Computed values

Au2CuPd6Zn3 (space group Cmmm) / vdW-DF3-opt1 / ΔH_f -0.37 eV per atom
Na3AuS2 (space group R-3c) / HSE06 hybrid DFT / computed VBM–CBM gap 3.45 eV
BaLiP2Sc (space group I-4m2) / r2SCAN meta-GGA / atomic volume 23.7 Å³/atom
PtIr2Cu3 (space group P-6m2), +2.25% biaxial strain in the (0001) plane / MACE-MPA-0 (machine-learned potential) / atomic volume 13.9 Å³/atom
Be2Se3Zn (space group Cc) / DD-r2SCANH / computed min. direct gap 4.351 eV
Sr2PbO4 (strontium orthoplumbate) (space group P21/m) / DFT (PBEsol) / softest optical mode frequency at q = 0 (negative if unstable) -105.3 cm^-1 / average high-frequency dielectric constant 3.899 / mean long-wavelength refractive index 1.975
NiSb2 (space group Pnnm) / PBEsol+DMFT / max. long-lived d moment (PM state) 0.046 Bohr magnetons / maximum instantaneous local moment of a d shell 0.979 Bohr magnetons / quasiparticle mass enhancement 1.107
Hf3ScZr (space group Cm) / PET-OMAD-S (machine-learned potential) / ΔH_f 0.04 eV per atom
Br3CsPd (space group C2/m), (100) biaxial strain, ε = +4.5% / r2SCAN+D3(BJ)-ATM / computed min. direct gap 1.464 eV
AsCdGaSe (space group R3m) / r2SCAN meta-GGA / average electron effective mass 0.05 m₀
Ni2ReTi3 (space group P4/mmm) / OFR2 / ΔH_f -0.43 eV per atom
AlCu2Ru (space group F-43m) / DFT (PBEsol) / softest optical mode frequency at q = 0 (negative if unstable) 174.2 cm^-1
CuHfPd2 (space group P4/mmm) / DFT (PBEsol) (remark: without LO-TO splitting) / highest Γ-point phonon frequency 198 cm^-1
SrAgCuZn (space group R3m) / HSEsol / atomic volume 22.4 Å³/atom
K2SnSTe2 (space group P3m1) / DFT (PBEsol) / softest optical mode frequency at q = 0 (negative if unstable) 36.58 cm^-1
ZrTaMoSi6 (space group P2) / HSE06 hybrid DFT / computed VBM–CBM gap 0.00 eV
CaCuSn (space group P4/nmm) / HISS / atomic volume 23.6 Å³/atom
Rb2SiF2Cl4 (space group C2/m) / vdW-DF3-opt1 / ΔH_f -2.26 eV per atom
ordered CdS0.6Te0.4 (space group I-4m2), under uniaxial strain of -2.25% in the [001] direction / r2SCAN meta-GGA (remark: without LO-TO splitting) / highest Γ-point phonon frequency 269 cm^-1
HfNi5 (space group Cmmm) / SevenNet-0 (machine-learned potential) / softest optical mode frequency at q = 0 (negative if unstable) 113.0 cm^-1
Ca5AsP7 (space group Cm) / DFT (PBEsol) / longitudinal sound velocity v_l (polycrystalline) 6.159 km s⁻¹ / polycrystalline transverse sound velocity 3.703 km s⁻¹ / Debye temperature from elastic constants 434.6 K
Ca4Se5Sr2Te (space group C2/m) / DFT (PBEsol) (remark: doubtful: it relaxed to a cell whose proportions differ from the given one's by over 8%) / compression modulus 47 GPa
Au5Ta (space group C2/m) / r2SCAN meta-GGA / atomic volume 17.6 Å³/atom
Ba2Pd (space group I4/mmm), lattice parameters set to Sr2Pd values / r2SCAN-L / computed VBM–CBM gap 0.00 eV